Calculated properties

## thermal ALD of Co on the (0001) surface of Co with alternating Co(Me-amd)2 and Si2H6 pulses, precursor first, doses: 10 Pa for 2 s then 100 Pa for 10 s, with 5 s purges, Me-amd: N,N'-dimethylacetamidinate
a mean-field microkinetic model on r2SCAN+rVV10//rev-vdW-DF2 (worse than guessing on published processes) results
remark: this model missed its lab check; the model has no sink for the precursor's carbon, so any that stays limits growth; the precursor may be bound too weakly, as this method favours another spin; saturation is unsure, as dense layers rebuild the surface; no growth of Co, with solid C favoured; that may be false, as this functional puts deposition too far uphill
net growth per cycle (GPC) of Co at 300 °C: 0.00 atoms/nm²
net growth per cycle (GPC) of Co at 400 °C: 0.00 atoms/nm²

## thermal ALD of CoSi2 on Co/Si-terminated CoSi2(110) from Co(CO)3(NO), then SiH3Cl, doses: 10 Pa for 2 s then 100 Pa for 10 s, with 5 s purges
a mean-field microkinetic model on rev-vdW-DF2 (worse than guessing on published processes) results
remark: this model missed its lab check; the model has no sink for the precursor's carbon, so any that stays limits growth; saturation is unsure, as dense layers rebuild the surface; no growth of CoSi2, with solid Si3N4 favoured; that may be false, as this functional puts deposition too far uphill; not yet steady
net growth per cycle (GPC) of Co at 400 °C: 0.013 atoms/nm²
net growth per cycle (GPC) of Si at 400 °C: 0.027 atoms/nm²